LAK on r²SCAN geometries run on amorphous In-Ga-Zn oxide (In:Ga:Zn = 4:1:1), Zn atom (bonded to 5 O; 3.63 Å from the defect) at an O vacancy holding one H (charge -1; as H on metal; the missing O was bonded to 3 In and 1 Zn; nearest metals Ga at 1.7 Å, In at 1.7 Å, In at 2.5 Å, In at 2.9 Å and Zn at 3.2 Å) (remark: such values missed their lab check; a learned potential made the glass; metals trap two of the electrons, and in HSE06 such forms are almost never as stable as charge +1; the sign means little, as η is near 1) finished: ⁶⁷Zn NMR quadrupolar coupling parameter C_Q = -17.1 MHz
r2SCAN meta-GGA run on a-InGaZnO4 (cooling rate 3 K/ps), Zn atom (bonded to 4 O; 3.76 Å from the defect) at interstitial H (charge +1; as a hydroxyl; nearest metals Zn at 2.4 Å, Zn at 2.5 Å, In at 2.7 Å, Ga at 2.7 Å and Zn at 2.8 Å) (remark: such values missed their lab check; a learned potential made the glass; includes a lasting rearrangement of the glass) finished: ⁶⁷Zn NMR quadrupolar coupling parameter C_Q = -9.7 MHz, asymmetry parameter of the nuclear quadrupole interaction = 0.35
r2SCAN meta-GGA run on amorphous In-Ga-Zn oxide (In:Ga:Zn = 2:1:1), Zn atom (bonded to 4 O; 2.69 Å from the defect) at interstitial H (charge -1; as H on metal; nearest metals Ga at 1.8 Å, In at 2.1 Å, Zn at 2.6 Å, Zn at 2.7 Å and In at 3.0 Å) (remark: such values missed their lab check; a learned potential made the glass; usually not the lowest form at this charge) finished: ⁶⁷Zn NMR quadrupolar coupling parameter C_Q = -20.7 MHz, asymmetry parameter of the nuclear quadrupole interaction = 0.39
LAK on r²SCAN geometries run on amorphous In-Zn oxide (In:Zn = 1:3), Zn atom (bonded to 5 O; 2.73 Å from the defect) at an O vacancy holding two H (charge +2; as one H on metal and a hydroxyl; the missing O was bonded to 1 In and 3 Zn; nearest metals Zn at 1.9 Å, Zn at 1.9 Å, In at 2.4 Å, Zn at 2.5 Å and Zn at 3.0 Å) (remark: such values missed their lab check; a learned potential made the glass) finished: ⁶⁷Zn NMR quadrupolar coupling parameter C_Q = -28.9 MHz
r2SCAN meta-GGA run on amorphous In-Zn oxide (In:Zn = 1:2), Zn atom (bonded to 4 O; 3.82 Å from the defect) at interstitial H (charge -1; as a hydroxyl; nearest metals Zn at 2.3 Å, Zn at 2.4 Å, Zn at 2.5 Å, In at 2.8 Å and Zn at 3.0 Å) (remark: such values missed their lab check; a learned potential made the glass; metals trap two of the electrons, and in HSE06 such forms are almost never as stable as charge +1) finished: ⁶⁷Zn NMR quadrupolar coupling parameter C_Q = -11.3 MHz, asymmetry parameter of the nuclear quadrupole interaction = 0.60
r2SCAN meta-GGA run on amorphous In-Ga-Zn oxide (In:Ga:Zn = 5:1:6), Zn atom (bonded to 4 O; 3.04 Å from the defect) at interstitial H (charge +1; as a hydroxyl; nearest metals In at 2.5 Å, In at 2.7 Å, In at 2.7 Å, Zn at 2.8 Å and Zn at 3.0 Å) (remark: such values missed their lab check; a learned potential made the glass) finished: ⁶⁷Zn NMR quadrupolar coupling parameter C_Q = 32.3 MHz, asymmetry parameter of the nuclear quadrupole interaction = 0.43
LAK on r²SCAN geometries run on gallium zinc oxide (amorphous, 1 Ga per 1 Zn), Zn atom (bonded to 3 O and 1 H; to 4 O without the defect; 1.83 Å from the defect) at an O vacancy holding one H (charge +1; as H on metal; the missing O was bonded to 2 Ga and 2 Zn; nearest metals Ga at 1.8 Å, Zn at 2.0 Å, Ga at 2.5 Å, Zn at 2.7 Å and Zn at 2.9 Å) (remark: such values missed their lab check; a learned potential made the glass) finished: ⁶⁷Zn NMR quadrupolar coupling parameter C_Q = 28.8 MHz
LAK on r²SCAN geometries run on amorphous oxide with a metal composition of In:Ga:Zn = 2:1:2, Zn atom (bonded to 4 O at 1.93 to 2.05 Å), defect-free, quenched sample 1 (remark: such values missed their lab check; a learned potential made the glass) finished: ⁶⁷Zn NMR quadrupolar coupling parameter C_Q = -21.5 MHz
r2SCAN meta-GGA run on amorphous oxide with a metal composition of In:Ga:Zn = 1:1:2, Zn atom (bonded to 4 O; 3.64 Å from the defect) at interstitial H (charge +1; as a hydroxyl; nearest metals Zn at 2.3 Å, In at 2.6 Å, In at 2.8 Å, Ga at 2.8 Å and Zn at 3.3 Å) (remark: such values missed their lab check; a learned potential made the glass; the sign means little, as η is near 1) finished: ⁶⁷Zn NMR quadrupolar coupling parameter C_Q = -22.7 MHz, asymmetry parameter of the nuclear quadrupole interaction = 0.92
HSE06 on r²SCAN geometries run on gallium zinc oxide (amorphous, 1 Ga per 5 Zn), Zn atom (bonded to 2 O and 1 H; to 3 O without the defect; 1.75 Å from the defect) at an O vacancy holding one H (charge -1; as H on metal; the missing O was bonded to 4 Zn; nearest metals Zn at 1.8 Å, Zn at 1.8 Å, Zn at 2.2 Å, Zn at 2.7 Å and Zn at 3.3 Å) (remark: such values missed their lab check; a learned potential made the glass; metals trap two of the electrons, and in HSE06 such forms are almost never as stable as charge +1; the sign means little, as η is near 1) finished: ⁶⁷Zn NMR quadrupolar coupling parameter C_Q = -46.1 MHz
LAK on r²SCAN geometries run on amorphous oxide with a metal composition of In:Ga:Zn = 1:2:1, Zn atom (bonded to 4 O; 3.31 Å from the defect) at an O vacancy (charge 0; the missing O was bonded to 1 In and 2 Ga; nearest metals Ga at 1.4 Å, In at 1.7 Å, Ga at 2.9 Å, Zn at 3.3 Å and Ga at 3.4 Å) (remark: such values missed their lab check; a learned potential made the glass) finished: ⁶⁷Zn NMR quadrupolar coupling parameter C_Q = -18.5 MHz
r2SCAN meta-GGA run on amorphous In-Ga-Zn oxide (In:Ga:Zn = 3:1:2), Zn atom (bonded to 4 O and 1 H; to 4 O without the defect; 2.16 Å from the defect) at interstitial H (charge -1; as H on metal; nearest metals Ga at 1.7 Å, In at 1.9 Å, Zn at 2.2 Å, Ga at 3.0 Å and In at 3.4 Å) (remark: such values missed their lab check; a learned potential made the glass; the structure isn't a minimum in HSE06; usually not the lowest form at this charge) finished: ⁶⁷Zn NMR quadrupolar coupling parameter C_Q = 24.0 MHz, asymmetry parameter of the nuclear quadrupole interaction = 0.87
HSE06 on r²SCAN geometries run on amorphous oxide with a metal composition of In:Ga:Zn = 1:1:4, Zn atom (neighbours O at 1.95, 1.96 and 1.98 Å; H at 1.70 Å; nearest metal Zn at 2.86 Å; 1.7 Å from the defect) at an O vacancy holding one H (charge +1; as H on metal; the missing O was bonded to 4 Zn; nearest metals Zn at 1.9 Å, Zn at 2.1 Å, Zn at 2.4 Å, Zn at 2.8 Å and Zn at 2.9 Å) (remark: such values missed their lab check; a learned potential made the glass) finished: ⁶⁷Zn NMR quadrupolar coupling parameter C_Q = -6.1 MHz, asymmetry parameter of the nuclear quadrupole interaction = 0.49
r2SCAN meta-GGA run on indium zinc oxide (amorphous, 1 In per 5 Zn), Zn atom (bonded to 4 O; 2.20 Å from the defect) at an O vacancy holding one H (charge +1; as H on metal; the missing O was bonded to 1 In and 4 Zn; nearest metals Zn at 1.8 Å, Zn at 2.2 Å, In at 2.2 Å, Zn at 2.6 Å and Zn at 2.7 Å) (remark: such values missed their lab check; a learned potential made the glass) finished: ⁶⁷Zn NMR quadrupolar coupling parameter C_Q = 18.8 MHz, asymmetry parameter of the nuclear quadrupole interaction = 0.37
LAK on r²SCAN geometries run on amorphous In-Ga-Zn oxide (In:Ga:Zn = 3:1:1), Zn atom (neighbours O at 1.94, 2.00 and 2.00 Å; H at 1.93 Å; nearest metal In at 3.09 Å; 1.93 Å from the defect) at an O vacancy holding one H (charge +1; as H on metal; the missing O was bonded to 2 In and 2 Zn; nearest metals Zn at 2.0 Å, In at 2.1 Å, In at 2.4 Å, Zn at 2.6 Å and Zn at 3.1 Å) (remark: such values missed their lab check; a learned potential made the glass) finished: ⁶⁷Zn NMR quadrupolar coupling parameter C_Q = 31.8 MHz, asymmetry parameter of the nuclear quadrupole interaction = 0.79
r²SCAN with semicore states run on amorphous oxide with a metal composition of In:Ga:Zn = 2:2:1, Zn atom (bonded to 4 O at 1.92 to 2.02 Å), defect-free, quenched sample 8 (remark: such values missed their lab check; a learned potential made the glass) finished: ⁶⁷Zn NMR quadrupolar coupling parameter C_Q = 16.3 MHz